Task: estimate the DFT-r2SCAN result for an In atom (bonded to 6 O; 3.86 Å from the defect) at interstitial H (charge -1; as a hydroxyl; nearest metals Zn at 2.3 Å, In at 2.4 Å, Zn at 2.5 Å, Zn at 2.6 Å and In at 3.1 Å) in indium zinc oxide (amorphous, 1 In per 2 Zn) (remark: not checked against measurements; a learned potential made the glass; it may ionize in a larger cell; metals trap two of the electrons, and in HSE06 such forms are almost never as stable as charge +1; includes a lasting rearrangement of the glass; without the cell's charged background, about 0.2 eV higher per unit of positive charge; with the core hole its sign may differ).
Answer: initial-state indium 1s core-electron binding energy minus its mean value in the film without defects -0.29 eV and initial-state chemical shift of the In 1s XPS binding energy from the same atom's defect-free value -0.31 eV